amorphous Si₃N₄ with surface densities of 4.3 NH₂ and 4.3 NH per nm², reaction [C2H3O2]* + MoCp2H2 → H* + [C2H3O2]MoH(C5H5)2 (MoCp2H2 = bis(cyclopentadienyl)dihydridomolybdenum) at a full inhibitor layer of acetic acid (bound by AcOH + NH2* → C2H3O2* + NH3; 4.3 per nm²), less one molecule per cell,, simulation cell cross-section 1.16 nm²
functional: HSE06-D3(BJ)//r2SCAN+rVV10
remark: not checked against measurements; its edge-sharing tetrahedra may be unusually reactive; one patch of a glass that a learned potential made; the slab has a lower form
reaction energy (from the separated reactants to the adsorbed products): 0.46 eV
reaction energy (from the separated reactants to the separated products): 1.56 eV

aminated m-HfO₂(001) with 3.8 bridging NH₂/nm² and 3.8 bridging OH/nm², reaction [C6H6N]* + HfCl4 → Cl* + [C6H6N]HfCl3 at a full inhibitor layer of aniline (bound by aniline + NH2* → C6H6N* + NH3; 3.8 per nm²), simulation cell cross-section 1.06 nm²
functional: optB88-vdW//r2SCAN+rVV10
remark: not checked against measurements; the slab has a lower form
reaction energy (from the separated reactants to the separated products): 1.18 eV

pristine W(110), reaction [C6H5N]H* + Mo(NtBu)2(NMe2)2 → [C6H5N]Mo(NtBu)2(NMe2)* + HNMe2 (Mo(NtBu)2(NMe2)2 = bis(tert-butylimido)bis(dimethylamido)molybdenum) at a full inhibitor layer of aniline (bound by aniline → C6H6N* + ½ H2; 2.7 per nm²), simulation cell cross-section 1.48 nm²
functional: r2SCAN+rVV10
remark: not checked against measurements
reaction energy (from the separated reactants to the adsorbed products): -1.18 eV
reaction energy (from the separated reactants to the separated products): -0.68 eV

pristine Ru(0001), reaction [C6H5O]* + Hf(NMe2)4 → NMe2* + [C6H5O]Hf(NMe2)3* (Hf(NMe2)4 = tetrakis(dimethylamido)hafnium) at a full inhibitor layer of phenol (bound by phenol → C6H5O* + ½ H2; 2.5 per nm²), simulation cell cross-section 1.57 nm²
functional: rev-vdW-DF2//r2SCAN+rVV10
remark: not checked against measurements
reaction energy (from the separated reactants to the adsorbed products): -0.24 eV

Cu2O(100) with 5.6 bridging OH per nm² (a model of copper's native oxide), carrying the product of CoCp(CO)2 → C7H4CoO2* + H* (by C-H scission), reaction Co(CO)2(C5H4)* + H2 → Co(CO)(C5H4)(H2)* + CO (with the co-reactant's H-H bond parted), 1.43 nm² cell
functional: rev-vdW-DF2//r2SCAN+rVV10
remark: not checked against measurements; the precursor's own reaction is doubtful
reaction energy (from the separated reactants to the adsorbed products): 0.84 eV
reaction energy (from the separated reactants to the separated products): 1.05 eV
reaction energy (from the separated reactants to the separated products, with the surface annealed): 0.97 eV
desorption energy of the gaseous product: 0.22 eV

amorphous MoO₃ surface bearing 4.1 OH groups per square nanometer, a model of the native oxide on Mo metal, reaction MoCl5 → MoCl4* + Cl* at a full inhibitor layer of acetic acid (bound by AcOH + OH* → C2H3O2* + H2O; 4.1 per nm²), less one molecule per cell,, simulation cell cross-section 1.46 nm²
functional: optB88-vdW//r2SCAN+rVV10
remark: not checked against measurements; a product has no bond to the surface, and might desorb; a structure isn't fully relaxed; may be too low, as electrons probably enter the slab's coarsely sampled conduction band; one patch of a glass that a learned potential made; the reference layer relaxed to a lower form
reaction energy (from the separated reactants to the adsorbed products): -1.44 eV

bare TiN(100), reaction [C6H6O3P]* + Ru(tmm)(CO)3 → [C6H6O3P]Ru(tmm)(CO)2* + CO (Ru(tmm)(CO)3 = tricarbonyl(trimethylenemethane)ruthenium) at a full inhibitor layer of phenylphosphonic acid (bound by PhPO3H2 → PC6H6O3* + ½ H2; 4.5 per nm²), less one molecule per cell,, 1.78 nm² cell
functional: rev-vdW-DF2//r2SCAN+rVV10
remark: not checked against measurements
reaction energy (from the separated reactants to the adsorbed products): 2.36 eV
reaction energy (from the separated reactants to the separated products): 2.37 eV

pristine Pt(111), reaction MoCl5 → MoCl4* + Cl* at a full inhibitor layer of pyridine (bound by pyridine → C5H4N* + ½ H2; 4.2 per nm²), less one molecule per cell,, simulation cell cross-section 1.67 nm²
functional: rev-vdW-DF2//r2SCAN+rVV10
remark: not checked against measurements; its electronic state is in doubt; the inhibitors move aside, over an unknown barrier
reaction energy (from the separated reactants to the adsorbed products): -1.73 eV

model SiOCH: methylated a-SiO₂, 2.8 Si-CH₃ nm⁻², 1.4 OH nm⁻², reaction [C7H17NO2Si]H* + Ru(EtCp)2 → [C7H17NO2Si]Ru(EtCp)* + EtCpH (Ru(EtCp)2 = bis(ethylcyclopentadienyl)ruthenium) at a full inhibitor layer of (3-aminopropyl)triethoxysilane (bound by APTES + H* → SiC7H18NO2* + C2H6O; 0.7 per nm²), simulation cell cross-section 1.45 nm²
functional: r2SCAN+rVV10
remark: not checked against measurements; one patch of a glass that a learned potential made; the slab may have a lower form
reaction energy (from the separated reactants to the adsorbed products): 1.23 eV

disordered RuO2 layer on Ru(0001), with 3.8 OH per nm² (a model of ruthenium's native oxide), reaction [C2H3O2]* + Ru(EtCp)2 → EtCp* + [C2H3O2]Ru(EtCp) (Ru(EtCp)2 = bis(ethylcyclopentadienyl)ruthenium) at a full inhibitor layer of acetic acid (bound by AcOH + OH* → C2H3O2* + H2O; 3.8 per nm²), 1.57 nm² cell
functional: rev-vdW-DF2//r2SCAN+rVV10
remark: not checked against measurements; its electronic state is in doubt; one patch of a glass that a learned potential made
reaction energy (from the separated reactants to the separated products): 2.61 eV

bare Cu(100), reaction Ru(EtCp)2 → Ru(EtCp)* + EtCp* (Ru(EtCp)2 = bis(ethylcyclopentadienyl)ruthenium), 1.01 nm² cell
functional: optB88-vdW//r2SCAN+rVV10
remark: not checked against measurements
reaction energy (from the separated reactants to the adsorbed products, with the surface annealed): -1.34 eV

hexagonal La₂O₃(0001) surface with a hydroxyl density of 10.0 OH/nm², reaction MoO2Cl2 → MoO2Cl* + Cl* at a full inhibitor layer of aniline (bound by aniline + OH* → C6H6N* + H2O; 3.3 per nm²), simulation cell cross-section 1.20 nm²
functional: r2SCAN+rVV10
remark: not checked against measurements; other bonds change too; the slab has a lower form; the surface has many forms, and lower ones may exist
reaction energy (from the separated reactants to the adsorbed products): -1.37 eV

Si(100)-(2×1), with one OH and one H on each dimer, and every OH on the same side of the row, reaction O-[C3H9Si]* + Hf(NMe2)4 → O-Hf(NMe2)3* + [C3H9Si]NMe2 (Hf(NMe2)4 = tetrakis(dimethylamido)hafnium) at a full inhibitor layer of (dimethylamino)trimethylsilane (bound by SiMe3(NMe2) + H* → SiC3H9* + C2H7N; 3.4 per nm²), less one molecule per cell,, 1.18 nm² cell
functional: ωB97M-V//r2SCAN+rVV10
remark: not checked against measurements
reaction energy (from the separated reactants to the adsorbed products): -0.23 eV

amorphous InGaZnO₄ surface bearing 6.9 OH groups per nm², reaction Mo(PhEt)2 → MoC8H10(H)* + C8H10* (addition of the surface's O-H to its PhEt ligand and its Mo, with what it took from the surface in brackets, in which further bonds part too; Mo(PhEt)2 = bis(ethylbenzene)molybdenum), simulation cell cross-section 1.16 nm²
functional: rev-vdW-DF2//r2SCAN+rVV10
remark: not checked against measurements; one patch of a glass that a learned potential made; the slab has a lower form
reaction energy (from the separated reactants to the adsorbed products, with the surface annealed): -0.21 eV

Mo(110)-(2×1)-O (0.5 ML, threefold hollow sites), reaction Hf(NMe2)4 → HfC6H18N3* + C2H6N* (Hf(NMe2)4 = tetrakis(dimethylamido)hafnium) at a full inhibitor layer of aniline (bound by aniline → C6H6N* + ½ H2; 3.9 per nm²), less one molecule per cell,, simulation cell cross-section 1.82 nm²
functional: r2SCAN+rVV10
remark: not checked against measurements; the inhibitors move aside, over an unknown barrier
reaction energy (from the separated reactants to the adsorbed products): -0.24 eV

pristine Co(0001), reaction CoCp(CO)2 → Co(CO)2* + C5H5* (CoCp(CO)2 = dicarbonyl(cyclopentadienyl)cobalt), simulation cell cross-section 0.84 nm²
functional: optB88-vdW//r2SCAN+rVV10
remark: not checked against measurements; a structure isn't fully relaxed; other bonds change too
reaction energy (from the separated reactants to the adsorbed products): -2.38 eV